Compound  Method  Remark  Activation energy Ea (reference: reactants adsorbed separately) [eV]
the reaction CH2C(O)CHC(CH)O* + O* → CH2C(O)CHC(C)O* + OH* on Mo(321)  r2SCAN+rVV10//rev-vdW-DF2  the same calculation in rev-vdW-DF2 missed its lab check  1.27
conversion of surface-bound cyclo[C(CCHO)CCHCHCH] to cyclo[C(CCO)CCHCHCH] by O adatoms, with OH* as co-product, on Rh(211)  optB88-vdW//rev-vdW-DF2  the same calculation in rev-vdW-DF2 missed its lab check  1.33